Calculated properties

With HSE06 on r2SCAN geometries, we obtain for an O atom (bonded to 1 In, 2 Ga and 1 Zn; 2.83 Å from the defect) at an O vacancy holding one H (charge -1; as H on metal; the missing O was bonded to 2 In and 1 Ga; nearest metals Zn at 1.5 Å, In at 1.9 Å, Zn at 2.1 Å, Zn at 2.6 Å and Ga at 3.0 Å) in amorphous InGaZnO4 (cooled at 270 K/ps) (remark: such values missed their lab check; a learned potential made the glass; metals trap two of the electrons, and in HSE06 such forms are almost never as stable as charge +1; includes a lasting rearrangement of the glass) a C_Q (e²qQ/h) of ¹⁷O of -3.23 MHz.
Calculations on an O atom (bonded to 1 In and 3 Zn; 2.95 Å from the defect) at an O vacancy holding one H (charge -1; as H on metal; the missing O was bonded to 4 Zn; nearest metals Zn at 1.3 Å, Zn at 1.7 Å, Zn at 1.7 Å, Zn at 2.8 Å and In at 3.3 Å) in amorphous InZnO_x (In/Zn = 1/3) with HSE06 on r2SCAN geometries (remark: such values missed their lab check; a learned potential made the glass; it may ionize in a larger cell; metals trap two of the electrons, and in HSE06 such forms are almost never as stable as charge +1; includes a lasting rearrangement of the glass) yield a C_Q (e²qQ/h) of ¹⁷O of -1.52 MHz.
Calculations on an O atom (bonded to 2 Ga and 1 Zn at 1.85 to 2.01 Å) in amorphous Ga-Zn oxide (Ga:Zn = 2:1) (defect-free, quenched sample 2) with r2SCAN with semicore states (remark: such values missed their lab check; a learned potential made the glass) yield a C_Q (e²qQ/h) of ¹⁷O of 4.85 MHz.
With LAK on r2SCAN geometries, we obtain for an O atom (bonded to 2 In and 2 Zn; 3.11 Å from the defect) at an O vacancy holding one H (charge +1; as H on metal; the missing O was bonded to 3 In and 1 Zn; nearest metals Zn at 1.9 Å, In at 2.2 Å, In at 2.6 Å, In at 2.7 Å and Zn at 2.7 Å) in amorphous InZnO_x (In/Zn = 1/1) (remark: such values missed their lab check; a learned potential made the glass) a C_Q (e²qQ/h) of ¹⁷O of -1.69 MHz.
With LAK on r2SCAN geometries, we obtain for an O atom (bonded to 2 In and 2 Ga; to 1 In and 2 Ga without the defect; 2.87 Å from the defect) at an O vacancy (charge +2; the missing O was bonded to 2 In and 1 Ga; nearest metals In at 2.3 Å, Ga at 2.4 Å, In at 2.4 Å, In at 2.7 Å and Ga at 3.5 Å) in amorphous In-Ga-Zn-O (In:Ga:Zn = 2:1:1) (remark: such values missed their lab check; a learned potential made the glass; includes a lasting rearrangement of the glass) a C_Q (e²qQ/h) of ¹⁷O of -2.26 MHz.
With HSE06 on r2SCAN geometries, we obtain for an O atom (bonded to 3 In and 1 Zn; 3.77 Å from the defect) at an O vacancy holding two H (charge +2; as one H on metal and a hydroxyl; the missing O was bonded to 3 In; nearest metals In at 2.0 Å, In at 2.3 Å, In at 2.6 Å, In at 2.9 Å and In at 3.3 Å) in amorphous In-Ga-Zn-O (In:Ga:Zn = 5:1:6) (remark: such values missed their lab check; a learned potential made the glass; the sign means little, as η is near 1) a C_Q (e²qQ/h) of ¹⁷O of -2.08 MHz.
With r²SCAN, we obtain for an O atom (bonded to 3 In and 1 Ga; 2.72 Å from the defect) at an O vacancy holding one H (charge -1; as H on metal; the missing O was bonded to 3 In and 1 Ga; nearest metals In at 2.0 Å, Ga at 2.1 Å, In at 2.5 Å, In at 3.3 Å and In at 3.6 Å) in amorphous In-Ga oxide (In:Ga = 3:1) (remark: such values missed their lab check; a learned potential made the glass; it may ionize in a larger cell; metals trap two of the electrons, and in HSE06 such forms are almost never as stable as charge +1; includes a lasting rearrangement of the glass) a C_Q (e²qQ/h) of ¹⁷O of -2.80 MHz and a quadrupolar asymmetry parameter ηQ of 0.85.
With LAK on r2SCAN geometries, we obtain for an O atom (bonded to 2 In and 2 Zn; to 2 In, 1 Ga and 1 Zn without the defect; 3.96 Å from the defect) at interstitial H (charge -1; as H on metal; nearest metals Zn at 1.6 Å, Zn at 1.7 Å, Zn at 2.9 Å, Ga at 3.2 Å and In at 3.5 Å) in amorphous In-Ga-Zn-O (In:Ga:Zn = 1:1:4) (remark: such values missed their lab check; a learned potential made the glass; usually not the lowest form at this charge; includes a lasting rearrangement of the glass) a C_Q (e²qQ/h) of ¹⁷O of 3.39 MHz.
With r²SCAN, we obtain for an O atom (bonded to 2 Ga and 1 Zn at 1.84 to 1.98 Å) in amorphous In-Ga-Zn-O (In:Ga:Zn = 1:2:1) (quenched, defect-free, sample ID 3) (remark: such values missed their lab check; a learned potential made the glass) a C_Q (e²qQ/h) of ¹⁷O of 5.04 MHz and a quadrupolar asymmetry parameter ηQ of 0.06.
With LAK on r2SCAN geometries, we obtain for an O atom (bonded to 1 Ga and 3 Zn at 1.86 to 2.02 Å) in amorphous In-Ga-Zn-O (In:Ga:Zn = 3:1:2) (quenched, defect-free, sample ID 5) (remark: such values missed their lab check; a learned potential made the glass) a C_Q (e²qQ/h) of ¹⁷O of -2.14 MHz.
With HSE06 on r2SCAN geometries, we obtain for an O atom (bonded to 1 In, 1 Ga and 1 Zn; 3.28 Å from the defect) at an O vacancy holding two H (charge 0; as two H on metals; the missing O was bonded to 2 In and 1 Zn; nearest metals In at 2.0 Å, Zn at 2.3 Å, In at 2.4 Å, Ga at 2.8 Å and Ga at 3.4 Å) in amorphous In-Ga-Zn oxide (In:Ga:Zn = 3:2:1) (remark: such values missed their lab check; a learned potential made the glass) a C_Q (e²qQ/h) of ¹⁷O of -5.45 MHz.
Calculations on an O atom (bonded to 1 Ga and 2 Zn; 2.95 Å from the defect) at interstitial H (charge +1; as a hydroxyl; nearest metals Zn at 2.3 Å, Ga at 2.4 Å, Ga at 2.8 Å, Zn at 3.0 Å and Zn at 3.1 Å) in amorphous Ga-Zn oxide (Ga:Zn = 1:2) with LAK on r2SCAN geometries (remark: such values missed their lab check; a learned potential made the glass; includes a lasting rearrangement of the glass) yield a C_Q (e²qQ/h) of ¹⁷O of 4.32 MHz.